dissociation of adsorbed SiCl2I2 into SiCl2I* and I* on Si-terminated NiSi2(111)
functional: optB88-vdW//rev-vdW-DF2
remark: the same calculation in rev-vdW-DF2 missed its lab check
forward barrier E_a,fwd, referenced to the adsorbed reactant: 0.37 eV
apparent activation barrier, referenced to the gas-phase reactant: -0.36 eV

RuAl (CsCl prototype), Σ3 (112)[1-10] symmetric tilt grain boundary, Cu on Al site, substitutional at an Al site 1.4 Å from the GB plane, one solute per 0.87 nm²
functional: r2SCAN
remark: not checked against measurements; a lower, rearranged form isn't counted; the host has moments that may be an artifact
energy of the segregated solute minus that of the solute on a substitutional site in bulk RuAl: -0.35 eV

second transition state for Ge–O bond cleavage in Ge(OH)2F-OGe(OH)3 (GeO2 cluster model) by HCl in aqueous solution, 3 further explicit waters, etchant at 1 mol/L, its parts already together, associative path; at this point: H transfer
functional: B3LYP-D4/C-PCM
Ge-O bond distance (bond to the leaving group): 1.929 Å
imaginary frequency magnitude: 436 cm-1

HfF4 in amorphous form, ligand transfer F* + HCl → Cl* + HF, which hands Cl to a top Hf atom (originally bonded to 6 F), 1.39 nm² slab cell
functional: r2SCAN+rVV10
remark: one site of one small amorphous model
q_TS(F) of the reacting atom (Bader): -0.69 e
q_TS(Hf) of the reacting atom (Bader): 2.87 e
q_TS(H) of the reacting atom (Bader): 0.52 e
q_TS(Cl) of the reacting atom (Bader): -0.48 e

c-boron nitride, W substituting for B (WB)
functional: HSE06
remark: spin-orbit coupling matters here, and is left out; less sure for a partly filled d or f shell; the host's gap may be too narrow
double donor level (2+/+) above E_v: 1.21 eV
double donor level (2+/+) below E_c: 4.58 eV
donor level (+/0) above E_v: 4.20 eV
donor ionization energy (+/0): 1.59 eV
acceptor ionization energy (0/−): 5.64 eV
acceptor level (0/−) below E_c: 0.15 eV

Cl-adsorbed GaAs(110) (θ = 8.9 Cl/nm², initially adsorbate-free surface), reaction HCl(g) → Cl(surface) + 1/2 H2(g), 1.35 nm² slab cell
functional: RPBE//r2SCAN+rVV10
remark: r2SCAN+rVV10 missed its lab check on metals; a rebuilt layer, which a real surface needn't reach
mean energy change of the reaction on going from zero to this coverage: -0.52 eV

gas-phase dissociative ionization e⁻ + Si(vinyl)F → SiF⁺ + C2H3 + 2 e⁻
functional: B2GP-PLYP-D3(BJ)//ωB97X-D3(BJ)
remark: not checked against measurements
reaction threshold energy from thermochemistry at 0 K: 10.98 eV

the gas-phase reaction AsH2(OEt) → AsH2 + OEt
functional: CCSD(T)//PBE0-D3(BJ)
remark: not checked against measurements
ΔH_diss(298 K) of the bond: 281.4 kJ mol⁻¹

(10-10) surface of fluorinated wurtzite-type ZnO, 11.9 F atoms/nm², top Zn atom (originally bonded to 4 F and 1 O) carrying 1 CF3COO (the surface has 1 F fewer), 1.34 nm² slab cell
functional: r2SCAN+rVV10
remark: the surface is metastable, as it has a lower form
Zn Bader charge: 1.44 e
total ligand charge by Bader partitioning: -0.71 e
outward shift of the Zn atom: -0.04 Å
shortest Zn-surface bond distance, d_min: 1.94 Å
number of bonds still linking the Zn atom to the surface: 4

gaseous ZnMe(SH)⁻, doublet, anion of: methyl(sulfanyl)zinc
functional: ωB97X-D3(BJ)
Zn–C interatomic distance: 2.034 Å
Zn–S interatomic distance: 2.328 Å
θ_C-Zn-S: 120 °

the (33-61) twin boundary in WC-type MoP
functional: r2SCAN
closest Mo-Mo approach: 2.69 Å
min. Mo-P interatomic distance, d_min: 2.27 Å
closest P-P approach: 2.41 Å

substitutional Ir on the Ta site in amorphous Cu50Ta50, avg. over sites
functional: r2SCAN
remark: a learned potential made the glass
Bader partial charge of iridium: -1.50 e
QTAIM atomic volume of Ir: 20.9 Å^3
on-site magnetic moment of Ir: 0.0 μ_B
d_NN of Ir: 2.53 Å

scission of the B–O bond in the borosilicate glass model cluster B(OH)2-OSi(OH)3 by aqueous H2PO4⁻, associative pathway, 3 additional explicit waters, etchant concentration 1 mol/L
functional: ωB97M-V/SMD//B3LYP-D4
remark: this method missed its lab check
electronic energy change on forming the reactant complex from the isolated reactants: -70.4 kJ mol⁻¹
electronic energy of the B–O bond-forming first transition state with respect to the separated reactants: -45.8 kJ mol⁻¹
ΔE_elec of the first intermediate (adduct) vs. separated reactants: -59.8 kJ mol⁻¹
relative electronic energy of TS2 (H transfer, separated reactants as zero): -30.3 kJ mol⁻¹
electronic energy ΔE of intermediate 2 (adduct) referenced to the free reactants: -36.9 kJ mol⁻¹
electronic energy of the third transition state (B–O bond breaking) with respect to the separated reactants: -37.0 kJ mol⁻¹

an isolated pair of neutral Cl and Ru atoms, lowest electronic state found, relative to the separate atoms
functional: scalar-relativistic MP2
remark: not checked against measurements; less sure, as one determinant describes the pair poorly
interaction energy at a separation of 0.3 Å: 5328.9 eV

cobalt disilicide (CoSi2) (Fm-3m, No. 225), random substitution of cobalt by silicon, c = 5.8/100 per lattice site, or 17% relative to Co sites only, static ions, directional average
functional: PBEsol + Kubo-Greenwood
remark: not checked against measurements
residual resistivity ρ_0: 65.6 uOhm cm
residual resistivity per unit defect concentration: 11 μΩ cm per % of sites

amorphous In-Ga-Zn-O (In:Ga:Zn = 1:4:1), Ga atom (bonded to 4 O; 3.89 Å from the defect) at an O vacancy holding one H (charge +1; as H on metal; the missing O was bonded to 3 Ga; nearest metals Ga at 1.8 Å, Ga at 2.0 Å, Ga at 2.2 Å, Ga at 3.1 Å and Zn at 3.1 Å)
functional: HSE06 on r2SCAN geometries
remark: such values missed their lab check; a learned potential made the glass; the sign means little, as η is near 1
⁷¹Ga QCC (C_Q): 11.7 MHz

pair of neutral Zn and Pt atoms in vacuum, lowest electronic state identified
functional: scalar-relativistic r2SCAN
energy of the second-lowest electron configuration found relative to the lowest at r = 2.2 Å: 0.26 eV

Co (P63/mmc), cleavage through a sheet of Fe on Co sites in the (0001) plane, 4.78 Fe per nm² or 1 per 4 primitive cells of the plane, neutral cell, cut between atomic planes 1.98 Å apart, with Fe in the crystal before cleaving
functional: PBEsol
partial charge on iron from Bader analysis: 0.22 e
closest Fe-Co contact: 2.46 Å
atomic magnetic moment of iron: 2.44 μ_B
expansion perpendicular to the sheet: 0.04 Å

the gas-phase dissociation OsCl3 → OsCl2 + Cl
functional: B2GP-PLYP-D3(BJ)//ωB97X-D3(BJ)
remark: not checked against measurements
bond dissociation energy at 0 K: 3.12 eV

O atom elimination from ZrOCl2 upon gas-phase electron capture to leave the ZrCl2⁻ anion
functional: ωB97M-V//ωB97X-D3(BJ)
remark: not checked against measurements
reaction threshold energy from thermochemistry at 0 K: 5.99 eV

wurtzite-structure AlN containing 8.33 at.% magnesium and 8.33 at.% zirconium relative to total cations, (0001) thin film under -2% biaxial strain, one quasirandom Al40Mg4Zr4N48 supercell, monodomain state
functional: PBEsol
remark: not checked against measurements
piezoelectric coefficient e33: 1.56 C/m2
piezoelectric coefficient e31: -0.80 C/m2
piezoelectric coefficient e15: -0.50 C/m2
effective piezoelectric stress coefficient e31,f of a clamped film: -1.35 C/m2

F on O's site in amorphous In-Ga oxide (In:Ga = 3:1), at an O site originally bonded to In at 2.15 Å, In at 2.16 Å, In at 2.17 Å, In at 2.21 Å, Fermi level at the conduction band minimum, against ½F2 and ½O2
functional: HISS
remark: a learned potential made the glass; not checked against measurements; one site in one model
formation energy in charge state +1: -0.24 eV

an antiparallel bilayer of boron phosphide on WS2 in AbA Cb stacking, sites lettered from the bottom, anions in capitals, strained to a common lattice
functional: rev-vdW-DF2
remark: not checked against measurements
energy of the valence band top measured from the vacuum level above: -5.295 eV
CB edge position vs. top vacuum level: -4.412 eV

methylated a-SiO2 slab modeling SiOCH, bearing 2.8 Si-CH3 groups and 1.4 OH groups per nm², reaction BuCHCH2 → C6H12(CH3)* (in which the surface's Si-C bond parts, with what it took from the surface in brackets; BuCHCH2 = 1-hexene), in-plane cell area 1.45 nm²
functional: rev-vdW-DF2//r2SCAN+rVV10
remark: r2SCAN+rVV10 missed its lab check on barriers; one patch of a glass that a learned potential made; the slab may have a lower form
energy barrier with respect to the adsorbed state: 3.51 eV
apparent barrier (transition state vs. separated reactants): 2.88 eV

amorphous In-Ga-Zn-O (In:Ga:Zn = 1:3:2), O atom (bonded to 3 Ga; 3.81 Å from the defect) at an O vacancy (charge +2; the missing O was bonded to 1 Ga and 2 Zn; nearest metals Zn at 2.4 Å, Zn at 2.6 Å, Ga at 2.8 Å, Ga at 3.4 Å and Ga at 3.4 Å)
functional: LAK on r2SCAN geometries
remark: such values missed their lab check; a learned potential made the glass
¹⁷O C_Q: 5.25 MHz

wurtzite aluminium nitride (P6_3mc, No. 186), Ge–vacancy complex (GeAl–VAl), most stable configuration of each charge state
functional: HSE06
remark: not checked against measurements
double acceptor level (−/2−) above E_v: 2.42 eV
pressure coefficient of ε(-1/-2) − E_V: 11 meV/GPa
pressure coefficient of the (-1/-2) transition level relative to the conduction band, as depth below the CBM: 32 meV/GPa

gaseous COI2, name: diiodooxocarbon
functional: binary-encounter-Bethe (BEB) theory on Hartree-Fock orbitals with an ωB97M-V threshold
remark: not checked against measurements
electron-impact ionization rate constant (Maxwellian EEDF, T_e = 2 eV): 4.9e-16 m³/s
electron-impact ionization rate constant (Maxwellian EEDF, T_e = 3 eV): 3.7e-15 m³/s
electron-impact ionization rate constant (Maxwellian EEDF, T_e = 5 eV): 2.2e-14 m³/s
electron-impact ionization rate constant (Maxwellian EEDF, T_e = 10 eV): 1e-13 m³/s

amorphous In-Ga-Zn-O (In:Ga:Zn = 2:1:1), O atom (bonded to 1 In and 2 Ga; 3.35 Å from the defect) at an O vacancy (charge 0; the missing O was bonded to 2 Ga and 1 Zn; nearest metals Zn at 1.5 Å, Ga at 1.6 Å, Ga at 2.3 Å, Ga at 2.5 Å and Ga at 3.4 Å)
functional: HSE06 on r2SCAN geometries
remark: such values missed their lab check; a learned potential made the glass
¹⁷O C_Q: 4.07 MHz

the reaction RhH* → Rh* + H* on Al/Rh-terminated RhAl(110)
functional: optB88-vdW//rev-vdW-DF2
remark: the same calculation in rev-vdW-DF2 missed its lab check
forward barrier E_a,fwd, referenced to the adsorbed reactant: 0.15 eV

beta-trisilicon tetranitride, B–Ge complex (BSi–GeSi), in the q = -1 charge state
functional: r2SCAN
remark: such values missed their lab check
initial-state N 1s BE shift vs. pristine bulk (one atom, 0.9 Å from defect center): -0.67 eV
initial-state N 1s BE shift vs. pristine bulk (one atom, 1.9 Å from defect center): -0.80 eV
average change in nitrogen 1s binding energy from its perfect-crystal value for 2 atoms 2.5 Å from the defect center (initial-state approximation): -0.42 eV
initial-state Si 2p BE shift vs. pristine bulk (one atom, 2.6 Å from defect center): -0.67 eV
average change in nitrogen 1s binding energy from its perfect-crystal value for 2 atoms 2.7 Å from the defect center (initial-state approximation): -0.92 eV
initial-state N 1s BE shift vs. pristine bulk (one atom, 3.1 Å from defect center): -0.38 eV

Ru_5 cluster on the clean ZrN(100) surface, lowest-energy structure found, unreacted with the surface
functional: r2SCAN+rVV10
remark: this method missed its lab check
binding energy per atom relative to isolated adatoms (positive = bound): 0.71 eV
detachment energy of one atom to an isolated adatom: 1.59 eV
energy per metal atom referenced to the bulk phase of the metal: 1.43 eV
E_b = (E_slab + n E_atom − E_cluster/slab)/n: 5.24 eV
energy cost of dividing into two surface-bound clusters with 3 and 2 atoms: 1.50 eV

sublimation Sn2(OiPr)2Cl2(s) → Sn2(OiPr)2Cl2(g), molecular crystal, space group P21/c, Z = 2 in the primitive cell
functional: r2SCAN-D4//rev-vdW-DF2
remark: the same calculation in rev-vdW-DF2 missed its lab check on differences between like compounds; the molecule's bonding changes as it leaves the crystal
static sublimation energy without vibrational contributions: 125.5 kJ mol⁻¹
ΔH_sub(298 K): 120.9 kJ mol⁻¹
static sublimation energy (D4 dispersion term only): 62.0 kJ mol⁻¹